Simulation summary

We ran HSE06 on P on Si's site next to P on Si's site in beta-Si3N4 (P63/m) (net spin 0 μB at charge +2 and 1 μB at charge +1) (remark: one charge is never the lowest (negative U); the pair isn't bound at some charges; such energies were too low in their lab check) and found that its vertical emission energy for recombination of a conduction band electron with the defect in charge state +2 is 1.14 eV, its vertical optical ionization energy, electron to the conduction band, initial charge state +1 is 4.31 eV, its vertical optical emission energy, defect to valence band, charge +1 before capture is 1.45 eV and its Franck-Condon photoionization energy for hole release from charge +2 is 4.62 eV.
We ran r²SCAN on vacancy-mediated Ir diffusion in titanium diboride (P6/mmm) (Ti sublattice, paired with V_Ti, rich limits at the elemental references or the onset of spontaneous vacancy formation, other compounds not considered) (remark: this method missed its lab check; may not be converged with the cell's size; diffusion in real samples may be far faster) and found that its E<sub>a</sub> for diffusion, equilibrium c<sub>v</sub>, Ti-rich is 9.87 eV and its E<sub>a</sub> for diffusion, equilibrium c<sub>v</sub>, B-rich is 6.51 eV.
We ran rev-vdW-DF2 on CH<sub>2</sub>OH* → CH<sub>2</sub>* + OH* on Ir(100) (remark: this method missed its lab check) and found that its energy barrier for the surface reaction from the adsorbed initial state is 0.64 eV.
When a Ga atom (bonded to 5 O; 3.35 Å from the defect) at an O vacancy holding two H (charge +2; as one H on metal and a hydroxyl; the missing O was bonded to 1 Ga and 3 Zn; nearest metals Zn at 1.8 Å, Zn at 1.9 Å, Ga at 2.2 Å, Zn at 2.9 Å and Ga at 3.3 Å) in In-Ga-Zn oxide (amorphous, 1:3:2 metal atomic ratio) is calculated with LAK on r2SCAN geometries (remark: such values missed their lab check; a learned potential made the glass; the sign means little, as η is near 1), the C_Q (e²qQ/h) of ⁷¹Ga is 7.8 MHz.
When the Si vacancy (V_Si) near the SiO<sub>2</sub>/4H-SiC(1-100) interface (4H-SiC side of interface 2, 1.1 Å deep, C_3O_1 site) is calculated with r²SCAN (remark: one site in one model; includes a wider rearrangement of the stack; its rebonding leaves an atom further out short of a bond; not converged with the cell's size; a broken-symmetry spin state; the same calculation in HSE06 missed its lab check), the defect level (-2/-3) above E<sub>V</sub> of 4H-SiC is 2.49 eV.
We ran r2SCAN-D4/SMD//B3LYP-D4 on the aqueous oxidation of the Si-Si bond of SiH-Si at a corner of a ten-atom cage cut from silicon and capped with H, as on a (111) face (a cluster model of silicon) by peracetic acid with HF (single-step oxidation, alternative to the lowest path found, 3 added explicit waters, 1 M preassembled etchant) (remark: this method missed its lab check) and found that its overall free-energy barrier ΔG‡ (25 °C, largest climb from the reactants or any earlier minimum) is 81.1 kJ/mol.
When Mg at an interstitial site (Mg<sub>i</sub>) in tantalum nitride (P-62m) is calculated with r²SCAN, the Bader charge on Mg is 1.58 e, the Mg magnetic moment is 0 μ_B, the relaxation volume is 12.0 Å³, the shortest Mg-N interatomic distance is 2.05 angstrom and the shortest Mg-Ta interatomic distance is 2.29 angstrom.
When a Ga–Be defect pair (Ga<sub>Si</sub>–Be<sub>Si</sub>) in 4H-silicon carbide (4H polytype, charge 0, spin 1/2, on the hexagonal site of Si and the hexagonal site of Si, about C1 symmetry, nucleus: C with 1 Be at 1.83 Å, 2 Si at 1.84 to 1.86 Å and 1 Ga at 2.09 Å, 3.1 Å from the atom with the most spin) is calculated with HSE06 (remark: not fully relaxed; probably depends on the cell's size), the principal ¹³C hyperfine coupling constant of smallest magnitude is 0.01 MHz, the A(¹³C) principal value (second largest in magnitude) is -3.07 MHz, the largest-magnitude principal value of the ¹³C hyperfine tensor is 22.0 MHz and the core-polarization contribution to the ¹³C isotropic hyperfine coupling constant is -7.57 MHz.
We ran r2SCAN+rVV10 on a bilayer of H-WSeTe (Se-W-Te from the bottom) in AbA BcB stacking (stacking sequence read from the bottom up, capital letters denote anions) (remark: not checked against measurements) and found that its VBM at K relative to the vacuum level above is -4.190 eV, its wavefunction weight on layer 1 from the bottom at the valence band edge E<sub>v</sub> is 100 %, its wavefunction weight on layer 2 from the bottom at the valence band edge E<sub>v</sub> is 0.00 %, its energy of the conduction band bottom at K with the top-side vacuum level set to zero is -3.305 eV, its layer 1 contribution to the CBM (layers counted from the bottom) is 0.00 % and its layer 2 contribution to the CBM (layers counted from the bottom) is 100 %.
When a C atom (in C4H8O; bonded to 2 H and 2 C; one of 2 alike) of reacted butanal (turned into C4H9O2 (with OH from the slab, on Ti)) on hydroxylated anatase TiO<sub>2</sub>(001) at a terminal OH coverage of 4.7 nm⁻² (adsorbed at a surface density of 0.78 × 10¹⁴ per cm²) is calculated with HSE06 ΔSCF on r2SCAN+rVV10 geometries (remark: not checked against measurements; the real surface's full reconstruction is left out; other products may be lower), the core-level C 1s binding-energy shift (relative to C bonded to 2 H and 2 C in gaseous butanal, a mean over 2 such atoms) is -0.97 eV.
We ran r2SCAN with HSE06 band edges on a P dopant on an Al site (P<sub>Al</sub>) in luzonite AlGa<sub>3</sub>As<sub>4</sub> (chemically ordered alloy) (remark: a charge may not be stable) and found that its charge-state transition level (0/-) referenced to the VBM is 1.65 eV and its charge-state transition level (0/-) under the CBM is 0.02 eV.
We ran r2SCAN+rVV10 on rescaled r2SCAN geometries on Cl at an interstitial site (Cl<sub>i</sub>) in molybdenum mononitride (Pnma) (ground-state site, Cl source: HCl, by-product: H<sub>2</sub>) (remark: not checked against measurements; the defect's cell may have distorted, which slightly raises its energy; the small cell strains the interstitial, raising its energy) and found that its solution energy E<sub>sol</sub> excluding zero-point energy is 6.66 eV and its ZPE-corrected solution energy (ZPE from r2SCAN) is 6.68 eV.
When HI adsorbed on Ru(0001) already carrying 9.8 CO adsorbates per square nanometre (slab cell with a surface area of 1.02 nm²) is calculated with rev-vdW-DF2, the q<sub>ads</sub> (Bader) is 0.34 e, the change in work function due to adsorption is -0.54 eV and the highest-frequency harmonic mode of the adsorbate is 1858 cm⁻¹.
We ran B2GP-PLYP-D3(BJ)//ωB97X-D3(BJ) on the gas-phase dissociative ionization e⁻ + Se(NHMe)(NEtMe) → Se(NEtMe) + NHMe⁺ (rearranged) + 2 e⁻ (remark: not checked against measurements) and found that its 0 K thermochemical limit for the reaction is 7.91 eV.
We ran HSE06 on r2SCAN+rVV10 geometries on orthorhombic antipolar Hf<sub>0.5</sub>Zr<sub>0.5</sub>O<sub>2</sub> (space group No. 61, Pbca) containing aluminum on 9.38% and vanadium on 9.38% of its cation sites (0 GPa, Hf<sub>13</sub>Zr<sub>13</sub>Al<sub>3</sub>V<sub>3</sub>O<sub>64</sub> quasirandom supercell, single configuration) (remark: not checked against measurements) and found that its computed energy band gap (counting any defect levels) is 3.16 eV.
When Mg-Sn co-doped wurtzite GaN with 8.33% Mg and 8.33% Sn on the cation sites (cell relaxed to zero stress, single Ga<sub>40</sub>Mg<sub>4</sub>Sn<sub>4</sub>N<sub>48</sub> SQS, all units switched together via the layered hexagonal phase) is calculated with r²SCAN (remark: not checked against measurements), the polarization switching barrier is 407.7 meV per formula unit, the reaction energy of polarization switching, E<sub>final</sub> − E<sub>initial</sub>, without dopant rearrangement is 1.5 meV per formula unit and the P<sub>sp</sub> (half the switching charge along c) is 129.1 μC/cm².
When a vacancy–Se defect pair (V<sub>In</sub>–Se<sub>P</sub>) in cubic indium phosphide (F-43m) (lowest-energy configuration for each charge state) is calculated with r²SCAN (remark: the spin is unsure), the relaxation volume in charge state 0 is -9.2 Å³, the minimum dE_f/dε over defect orientations for biaxial tensile strain in the (001) plane, charge state 0 is 26 meV/%, the max. slope of formation energy vs. (001) biaxial tensile strain across orientational variants of the defect, charge 0 is 40 meV/%, the rate of change of the formation energy with uniaxial-stress tensile strain along [110], q = 0, lowest value over orientations is -5 meV/% and the maximum ∂E<sub>form</sub>/∂ε over orientations, uniaxial tension along [110] with lateral relaxation, charge state 0 is 36 meV/%.
When vacancy-mediated Li diffusion in zirconium disilicide (Cmcm) (replacing Si, paired with a vacancy on the Si sublattice, axis lengths c < a < b) is calculated with r²SCAN, the Bader charge on Li at the saddle point is 0.81 e, the Li magnetic moment at the saddle point is 0 μ_B, the V<sub>rel</sub> (saddle point) is 0.1 Å³, the closest Li-Si contact in the saddle-point configuration is 2.42 angstrom and the closest Li-Zr contact in the saddle-point configuration is 2.73 angstrom.
We ran rev-vdW-DF2 on Co on Mo's site beside O on S's site in free-standing monolayer 2H-MoS2 (remark: not checked against measurements) and found that its formation energy when neutral (from hcp Co, O2 gas, bcc Mo and α-S) is 2.33 eV.
We ran DD-r2SCAN on an Y–C defect pair (Y<sub>Hf</sub>–C<sub>O</sub>) in ferroelectric orthorhombic hafnia (lowest-energy configuration for each charge state) (remark: its two charges lie on unlike sites or axes; not checked against measurements) and found that its charge-state transition level (0/-) referenced to the VBM is 3.82 eV, its dε(0/-1)/dP, referenced to the VBM is 8 meV/GPa and its pressure coefficient of the (0/-1) transition level relative to the conduction band, as depth below the CBM is 3 meV/GPa.
When gaseous Mo(NCMe)2 (name: bis(acetonitrile)molybdenum) is calculated with binary-encounter-Bethe (BEB) theory on G0W0 levels//ωB97X-D3(BJ) (remark: not checked against measurements), the maximum total electron ionization cross section σ<sub>max</sub> is 20.4 Å² and the electron energy at the ionization cross section maximum is 72 eV.
When one Ar atom in CaMgSi<sub>2</sub>O<sub>6</sub> in the amorphous state is calculated with transition-state theory on PBE0-D3(BJ) on r2SCAN+rVV10 geometries (remark: not checked against measurements; a learned potential made the glass; uncertain by an order of magnitude or more; a real film may be far more permeable; in some cells a lower path may be missing, or the top is approximate, as no saddle converged), the log10 permeability in mol/(m s Pa) at 25 °C (dilute-gas limit, median of 5 cells) is -55.9, the log10 permeability in mol/(m s Pa) at 200 °C (dilute-gas limit, median of 5 cells) is -40.6, the log10 permeability in mol/(m s Pa) at 400 °C (dilute-gas limit, median of 5 cells) is -32.8 and the log10 permeability in mol/(m s Pa) at 900 °C (dilute-gas limit, median of 5 cells) is -24.8.
When the etch step *Ga + *NH + HF(g) + H2O(g) → *Ga-F + *NH-H + H2O(g) (HF splitting its H-F bond over Ga and NH, with H2O as the proton's relay) on NH<sub>2</sub>- and H-covered (10-10) face of GaN (one NH<sub>2</sub> on each topmost gallium, one H on each topmost nitrogen) (A<sub>cell</sub> = 0.99 nm²) is calculated with rev-vdW-DF2//r2SCAN+rVV10 (remark: not checked against measurements; a better way to the gas may need less; a lower path may exist), the largest forward energy span between any two states of the reaction profile, including desorption is 3.05 eV.
We ran r²SCAN on an O atom (bonded to 2 In and 2 Zn; 2.86 Å from the defect) at an O vacancy (charge +2; the missing O was bonded to 4 Zn; nearest metals Zn at 2.2 Å, Zn at 2.2 Å, Zn at 2.3 Å, Zn at 2.6 Å and In at 2.9 Å) in amorphous In-Zn oxide (In:Zn = 1:5) (remark: not checked against measurements; a learned potential made the glass; without the cell's charged background, about 0.2 eV higher per unit of positive charge; with the core hole its sign may differ) and found that its initial-state chemical shift of the O 1s binding energy from its mean in the defect-free film is 0.01 eV and its O 1s binding energy shift in the initial-state approximation, relative to the same atom without the defect is 0.05 eV.
When the etch step (*NH)2(*O)Si(OH) + HF(g) + H2O(g) → (*NH)2(*O)SiF + H2O(g) + H2O(g) (HF replacing OH, with H2O as the proton's relay) on amorphous Si<sub>2</sub>N<sub>2</sub>O surface with 1.7 NH<sub>2</sub>/nm², 3.4 OH/nm² and 3.4 NH/nm² (site: Si, initial bonds: O 1.62 Å, O 1.66 Å, N 1.70 Å, N 1.73 Å, bond broken: 1.62 Å, cell area: 1.18 nm²) is calculated with r2SCAN+rVV10 (remark: one patch of a glass that a learned potential made; one site of one small amorphous model; the saddle may be that of another motion; the surface is metastable, as it has a lower form), the ΔE<sub>ZPE</sub>, adsorbed reactant to TS is 0.12 eV and the ZPE correction to the transition-state energy relative to the separated reactants is 0.24 eV.
We ran HSE06 on r2SCAN geometries on a Ga atom (bonded to 4 O at 1.81 to 1.87 Å) in In-Ga-Zn oxide (amorphous, 1:3:6 metal atomic ratio) (defect-free, melt-quenched sample 6) (remark: such values missed their lab check; a learned potential made the glass) and found that its C_Q (e²qQ/h) of ⁷¹Ga is 25.0 MHz.
When a Zn atom (bonded to 4 O; 3.62 Å from the defect) at interstitial H (charge -1; as a hydroxyl; nearest metals Zn at 2.5 Å, Zn at 2.5 Å, Zn at 2.7 Å, Ga at 2.8 Å and In at 3.1 Å) in In-Ga-Zn oxide (amorphous, 1:1:2 metal atomic ratio) is calculated with r²SCAN (remark: such values missed their lab check; a learned potential made the glass; it may ionize in a larger cell; metals trap two of the electrons, and in HSE06 such forms are almost never as stable as charge +1; includes a lasting rearrangement of the glass), the ⁶⁷Zn quadrupolar coupling constant C_Q is 19.6 MHz and the asymmetry parameter of the nuclear quadrupole interaction is 0.22.
When the gas-phase oxidative addition Ru(Me-amd)2(CO) + N2H4 → Ru(Me-amd)2(NH2)2(CO) (Me-amd: N,N'-dimethylacetamidinate) is calculated with ωB97M-V//ωB97X-D3(BJ) (remark: this method missed its lab check on activation energies; spin-contaminated), the H(TS) − H(separated reactants) at 298 K on the singlet (S = 0) surface is 162.1 kJ/mol.
We ran PBEsol on randomly placed Hf vacancies in dihafnium silicide (I4/mcm) (9% of Hf sites, equivalent to 6.2 per 100 total lattice sites) (remark: not fully relaxed) and found that its typical spacing from one silicon atom to the closest other silicon atom is 2.55 angstrom, its typical nearest-neighbor distance from Si to Hf is 2.72 angstrom and its typical spacing from one hafnium atom to the closest other hafnium atom is 2.91 angstrom.
We ran rev-vdW-DF2 with HSE06 band edges on a Mn dopant on a Sc site (Mn<sub>Sc</sub>) in Al<sub>7</sub>ScN<sub>8</sub> (Cm) (ordered structure, atoms exchanged with the bulk elements) (remark: not checked against measurements) and found that its formation energy for E<sub>F</sub> in the middle of the band gap is 3.35 eV and its preferred defect charge q with the electron chemical potential at mid-gap is 0.00 e.
We ran PBEsol on orthorhombic Pbcn Hf<sub>0.5</sub>Zr<sub>0.5</sub>O<sub>2</sub> (Hf<sub>16</sub>Zr<sub>16</sub>O<sub>64</sub> SQS supercell, one configuration, matched to the polar phase's (011) plane at +2% biaxial strain, own lowest-energy orientation) (remark: not checked against measurements) and found that its minimum pseudocubic lattice parameter is 4.859 angstrom, its intermediate-length cell edge in the pseudocubic setting is 5.347 angstrom and its largest pseudocubic lattice parameter is 5.610 angstrom.
We ran ωB97M-V/C-PCM//B3LYP-D4 on the wet-etch step in which HF<sub>2</sub>⁻(aq) cleaves the Si-Si bond of SiH<sub>3</sub>-SiH<sub>3</sub> (cluster model of Si) (+1 explicit H2O, [etchant] = 1 M, associative route) (remark: this method missed its lab check; with so few waters the separated reactants lie too high, so the etchant seems too reactive) and found that its ΔG of the reactant complex vs. separated reactants (25 °C) is 34.3 kJ/mol, its Gibbs free energy of the intermediate (adduct) relative to the separated reactants at 25 °C is 59.0 kJ/mol, its ΔG(25 °C) for separated reactants → TS2 (2 H transfers accompanying Si–Si cleavage) is 94.0 kJ/mol and its ΔG of the product complex vs. separated reactants (25 °C) is -82.1 kJ/mol.